At the SevenNet-0 (machine-learned potential) level, monoclinic Al5Zn2 in C2/m (remark: without LO-TO splitting) shows a highest-frequency Γ mode without LO–TO splitting of 243 1/cm. According to DFT-PBEsol, cubic ZrN (remark: doubtful: it includes the strain energy of another functional's geometry) has an E_form of -2.18 eV/atom. Experiment gives it a formation enthalpy of -1.89 eV/atom (298 K). According to DFT-PBE, orthorhombic NbTiO4(010) surface in Pnc2 (slab thickness = 7.0 Å) has a magnetic moment per atom of 0.02 μB/atom. According to PBE+D3(BJ), a two-dimensional crystal of monoclinic SnZrSe2Te2 in Pm (number of layers: 2) has a theoretical band-gap energy of 0.00 eV. At the RPBE level, a neutral In vacancy (site 4 of 4) in In4GaP5 in Cm (30-atom cell) shows a maximum local spin moment of 0.106 μ_B. According to DFT-PBEsol, monoclinic AlGaN2 in Cm has a lattice parameter a of 11.55 Å, a cell parameter along the b axis of 3.148 Å, a lattice parameter c of 5.444 Å, a ρ_calc of 4.745 g cm⁻³, an average nearest-neighbor distance ⟨d_NN⟩ of 1.905 Å and a ∠(a, c) of the conventional cell of 118.1 degrees. According to DFT-PBEsol, vanadium replacing Mn in L10 MnPt (site fraction 1/16) has a substitutional energy of -0.28 eV. At the DFT (LDA) level, orthorhombic Y2InSc2N5 in Immm (remark: doubtful: it includes the strain energy of another functional's geometry) shows an E_form of -1.71 eV/atom.